Simulation summary

Crystal & Case & Method & Remark & Energy of the equally strained crystal that it was cut from relative to the bulk monoclinic (P21/c) phase without strain [meV per cation] \\
\hline
vacuum-separated Hf$_{0.5}$Zr$_{0.5}$O$_2$ (101) slab containing 5 cation planes and constructed from the tetragonal structure (space group P42/nmc) & Miller indices referred to a 3.6 × 3.6 × 5.2 Å cell, alternating Hf and Zr planes, under +1.5% biaxial strain, clean surfaces & LDA on r2SCAN+rVV10 geometries & not checked against measurements & 109.2 \\
a free-standing (112) film of 8 cation layers cut from tetragonal (P42/nmc) HfO2 & indexed on a 3.6 × 3.6 × 5.2 Å cell, at +3% biaxial strain, bare & HSE06 on r2SCAN+rVV10 geometries & not checked against measurements & 195.5 \\
free-standing (001) slab of polar orthorhombic (Pca21) ZrO$_2$ with 6 cation layers & polar axis ∥ c, biaxial strain ε = -3%, uncapped, P+ and P− faces as in the as-cut film & one-shot HSE06 on r2SCAN+rVV10 orbitals and geometries & not checked against measurements & 147.2 \\